DFT results

bixbyite In2O3 (Ia-3), Se_O, relaxed off-site Se, interstitial–vacancy-like configuration, defect charge +4 by PBEsol => distance from Se to O (the 2 nearest O among the neighbors of Se and of its starting site) 1.79 Å, stretching force constant between Se and O (the 2 nearest O among the neighbors of Se and of its starting site) 17.4 eV/Å², distance from Se to In (the nearest In among the neighbors of Se and of its starting site) 2.64 Å, stretching force constant between Se and In (the nearest In among the neighbors of Se and of its starting site) 6.0 eV/Å², distance from Se to In (the 2nd nearest In among the neighbors of Se and of its starting site) 3.03 Å, stretching force constant between Se and In (the 2nd nearest In among the neighbors of Se and of its starting site) 1.8 eV/Å²